Calculated properties

Crystal & Space group & Functional & Remark & ΔEf [eV atom⁻¹] \\
\hline
tetragonal Na3BiS4 (sodium bismuth sulfide) & I-42m, No. 121 & DFT-PBEsol & - & -0.6 \\
monoclinic ordered Ba0.5Sr0.5BiBS4 & Cm, No. 8 & PET-MAD-S 1.6 (machine-learned potential) & - & -1.1 \\
hexagonal TaMoC2 (tantalum molybdenum carbide) & P-6, No. 174 & DFT-PBEsol & - & 0.0 \\
trigonal HfZr2S2Se4 & P3m1, No. 156 & revTPSS & doubtful: it includes the strain energy of another functional's geometry & -1.5 \\
tetragonal KCsTeBr4I2 & I-4m2, No. 119 & optPBE-vdW & - & -1.3 \\
rhombohedral ordered Mg0.2Zn0.8S0.8Se0.2 & R3m, No. 160 & DFT-r2SCAN & - & -1.1 \\
trigonal Al2Ga3BP6 & P3m1, No. 156 & BEEF-vdW & - & -0.4 \\
rhombohedral KRb2Cu3P2 (potassium rubidium copper phosphide) & R-3m, No. 166 & DFT-HSE06 & - & -0.4 \\
MgIn2GeO6 & R-3 & SevenNet-l3i5 (machine-learned potential) & - & -1.8 \\
trigonal ordered HgSe0.375Te0.625 & P3m1, No. 156 & DFT-HSE06 & doubtful: it includes the strain energy of another functional's geometry & -0.3 \\
NbSi2C3 & I-4m2 & DFT-r2SCAN & - & 0.0 \\
trigonal ordered PbHg0.5Zn0.5S2 & P3m1, No. 156 & DFT (LDA) & - & -0.4 \\
cubic intermetallic W2CrFe & Fm-3m, No. 225 & MACE-MPA-0 (machine-learned potential) & - & 0.1 \\
Co4RuWSi4 & Cmmm & DFT-PBEsol & - & -0.2 \\
tetragonal In2GaN3 (indium gallium nitride) & I-4m2, No. 119 & DFT-HSE06 & doubtful: it includes the strain energy of another functional's geometry & -0.1 \\
trigonal B3PAsSb & P3m1, No. 156 & PBEsol+D3(BJ) & doubtful: it includes the strain energy of another functional's geometry & 0.1 \\
hexagonal intermetallic LaHf3 & P-6m2, No. 187 & rev-vdW-DF2 & doubtful: it includes the strain energy of another functional's geometry & 0.1 \\
tetragonal TaMoN (tantalum molybdenum nitride) & P4/nmm, No. 129 & optPBE-vdW & - & -0.8 \\
monoclinic InAlS3 (indium aluminum sulfide) & C2/m, No. 12 & PET-MAD-S 1.6+D3(BJ) (machine-learned potential) & - & -1.0 \\
triclinic ordered CdS0.25Te0.375Se0.375 & P1, No. 1 & DFT-PBEsol & - & -0.5 \\
trigonal YAlN2 (yttrium aluminum nitride) & P3m1, No. 156 & PET-OMat-S (machine-learned potential) & - & -1.3 \\
orthorhombic Sc3La2P4As & Imm2, No. 44 & MS0 & - & -1.5 \\
rhombohedral MgVN2 (magnesium vanadium nitride) & R-3m, No. 166 & RPA@r2SCAN & - & -1.0 \\
Na3SbSe4 & I-42m & DFT-HSE06 & - & -0.8 \\